DFT results

ferroelectric orthorhombic HfO₂, complex of a Ti dopant on a Hf site and the H interstitial (Ti_Hf–Hᵢ) / PBE0 / binding energy (positive if they attract) (Ti_Hf(+1) + H_i(+1) → Ti_Hf–H_i(+2)): 0.19 eV / binding energy (positive if they attract) (Ti_Hf(0) + H_i(+1) → Ti_Hf–H_i(+1)): 0.20 eV / binding energy (positive if they attract) (Ti_Hf(-1) + H_i(+1) → Ti_Hf–H_i(0)): 0.54 eV / binding energy (positive if they attract) (Ti_Hf(-1) + H_i(-1) → Ti_Hf–H_i(-2)): 0.00 eV / binding energy (positive if they attract) (Ti_Hf(-2) + H_i(-1) → Ti_Hf–H_i(-3)): -0.02 eV
baddeleyite (ZrO₂), complex of a Ga dopant on a Zr site and a Ge dopant on a Zr site (GaZr–GeZr) / DFT-HSE06 (remark: the host may rearrange around Ga_Zr–Ge_Zr(+1)) / binding energy (positive if they attract) (Ga_Zr(0) + Ge_Zr(+1) → Ga_Zr–Ge_Zr(+1)): 0.55 eV